Calculated properties

r2SCAN+rVV10 run on metal-ferroelectric-metal stack of (111)-oriented Pca2_1 Hf₀.₅Zr₀.₅O₂ and Au(111) electrodes at zero bias, 6 cation planes thick, ordered alloy, fcc Au strained to fit the film, abrupt single-domain model, polarization counted from cubic fluorite, at the interface that the polarization points toward (remark: not checked against measurements; the electrode is strained by up to 7.2%; an electrode reconstructed) finished: area-normalised count of contacts from film hafnium to electrode gold = 6.6 per nm², shortest contact distance between film Hf and electrode Au atoms = 3.12 angstrom, ⟨d⟩ of Hf(film)–Au(electrode) contacts = 3.34 angstrom, area-normalised count of contacts from film zirconium to electrode gold = 8.8 per nm², shortest contact distance between film Zr and electrode Au atoms = 3.16 angstrom, ⟨d⟩ of Zr(film)–Au(electrode) contacts = 3.26 angstrom